First-principles data

rev-vdW-DF2 predicts that the Mg-Pd-Zn compound Mg6Pd2Zn [P-3m1] (remark: doubtful: it includes the strain energy of another functional's geometry) has a heat of formation of -0.31 eV per atom.
r²SCAN predicts that the Cr-Co compound Cr2Co [I4/mmm] has a heat of formation of 0.36 eV per atom.
r2SCAN+D3(BJ) gives a 2D form of ScSb5Se3Te6 [Cm] (layer count 1) a heat of formation of -0.38 eV per atom.
rev-vdW-DF2 gives Hf3S2SeTe3 [R3] (remark: doubtful: it includes the strain energy of another functional's geometry) a heat of formation of -1.20 eV per atom.